PBEsol predicts that the (110) surface of Mg2Sc2Pd (I4/mmm) (6.9 Å film) (remark: doubtful) has a density of electronic states g(E) within roughly 0.2 eV on either side of the Fermi level of 0.921 states/eV per atom.

r²SCAN+D3(BJ) gives an atomically thin sheet of HfZrS2Se2 (Cm) (2 ML) an energy of cleavage of 0.36 J/m2.

PBEsol gives Lu2VBiO8 (I-4) a maximum phonon frequency at Γ (simulation cell) of 772.7 cm^-1.

HSE06 gives a Pd2GeSi(100) slab (P2_1) (9.8 Å thick) a work function φ of 4.54 eV.

LDA predicts that V substituting for Ti in TiCu2Al (Fm-3m) (25% V) has a density of electronic states g(E) within roughly 0.4 eV on either side of the Fermi level of 0.602 states/eV per atom, a spin polarisation near the Fermi level of 10.98 % and a maximum atom-resolved spin moment of 0.446 μ_B.

r²SCAN+SOC predicts that C_i^0 in ZrAgCu (P-6m2) (36-atom cell, μ_i = μ_i(pure element)) (remark: doubtful: it includes the strain energy of another functional's geometry) has a formation energy E_f of 1.11 eV.

v2-sregTM gives Y_La in LaZnAl (P4/nmm) (25% Y doping) a density of electronic states g(E) within roughly 0.4 eV on either side of the Fermi level of 0.813 states/eV per atom.

rVV10 gives an atomically thin sheet of HfW2O8 (P-3m1) (2 ML) an energy of cleavage of 0.57 J/m2.

BLYP predicts that La substituting for Ba in BaZn2 (Imma) (1 in 8) (remark: doubtful: it includes the strain energy of another functional's geometry) has a ΔE_sub of -0.05 eV.

PBEsol gives Nb substituting for Pt (4-fold site) in Pt2Si (P31m) (1 in 18) a density of electronic states g(E) within roughly 0.4 eV on either side of the Fermi level of 0.327 states/eV per atom.

PBEsol gives Hf2SiGeO8 (I-4m2) an average electronic part of the relative permittivity of 4.123, a long-wavelength index of refraction (isotropic average) of 2.031 and a Δn (n_e − n_o) of 0.088.

r2SCAN gives Na_Ca in Ca2Pd3AuAl4 (P-4m2) (1/8 substitution) a unit-cell edge length a of 4.382 Å, a unit-cell parameter c of 10.00 Å, a mean dopant–neighbour distance over the 16 closest atoms of 3.323 Å and a per-atom volume change ΔV/V_0 of -0.268 %.

PBEsol predicts that a Ti3Ru2Sn3(10-10) slab (P-62m) (6.3 Å thick) has a density of electronic states g(E) within roughly 0.2 eV on either side of the Fermi level of 0.846 states/eV per atom.

r2SCAN predicts that Mn_Cr in CrAl (Fd-3m) (1/16 substitution) has a unit-cell edge length a of 6.054 Å, a mean dopant–neighbour distance over the 8 closest atoms of 2.610 Å and a per-atom volume change ΔV/V_0 of 0.868 %.

PBEsol gives v_V^0 in ZrV4Mo (F-43m) (24-atom host supercell) a density of electronic states g(E) within roughly 0.4 eV on either side of the Fermi level of 1.214 states/eV per atom.

HSE06 gives Se substituting for S (site 2 of 3) in InGaS3 (P61) (1 in 18) a unit-cell edge length a of 6.819 Å, a unit-cell parameter c of 18.18 Å, a mean dopant–neighbour distance over the 3 closest atoms of 2.587 Å and a per-atom volume change ΔV/V_0 of 0.522 %.

PBEsol predicts that Pb5S4Se (I4/m) has a min. optical phonon freq. at Γ (imag. as negative) of 40.41 cm^-1.

MGGAC gives HfZr2Pt2NiAl3 (Amm2) a density of electronic states g(E) within roughly 0.4 eV on either side of the Fermi level of 0.355 states/eV per atom.

r2SCAN predicts that S substituting for O (site 3 of 3) in SrTeO3 (P21/c) (1 in 24) has a unit-cell edge length a of 6.865 Å, a b-axis lattice constant of 7.227 Å, a unit-cell parameter c of 8.914 Å, an average distance from the dopant atom to the nearest neighboring atom of 2.316 Å and a per-atom volume change ΔV/V_0 of 3.041 %.

PBEsol gives In_Mg^0 (next to 12 Mg) in Mg7In (C2/m) (In-rich limit, 32-atom supercell) a formation energy E_f of -0.42 eV.

r2SCAN predicts that Y3Pt12Sn (P4/mmm) has a unit-cell edge length a of 4.084 Å and a unit-cell parameter c of 16.27 Å.

HSE06 predicts that S_Br (site 2 of 2) in RbK2SbBr6 (R3) (1/18 substitution) has a ΔE_sub of 2.27 eV.

AM05 gives La6Pt4NiAuIn6 (P-62m) (remark: doubtful: it includes the strain energy of another functional's geometry) a formation enthalpy of -0.85 eV/atom.

HSE06 predicts that a neutral O vacancy (3-fold site) in AlPO4 (Cmcm) (48-atom cell) has a calculated width of the largest electronic gap close to E_F of 5.794 eV and a calculated highest occupied to lowest unoccupied eigenvalue gap of 5.794 eV. Measurements on undoped AlPO4 (phase not stated) find an optical gap of 8.1 eV.